DFT results

Task: estimate the rSCAN result for hexagonal Ti4SiC2Sb (P-6m2, #187) (remark: doubtful: it includes the strain energy of another functional's geometry).
Answer: formation energy -0.8 eV per atom